* bare (-111) surface of monoclinic HfO2, Ta atom (in F4Ta; bonded to 4 F, and to 3 O of the surface) of reacted TaF5 (split into F4Ta (on Hf and O) and F (on Hf)), coverage 0.76 per nm²: r²SCAN+rVV10 (remark: other products may be lower) shortest Ta–F bond 1.85 Å, longest Ta–F bond 2.13 Å, shortest Ta–O bond length to the surface 1.91 Å, longest Ta–O(surf) bond length 2.54 Å, vertical position with respect to the top non-H surface atom prior to adsorption 1.1 Å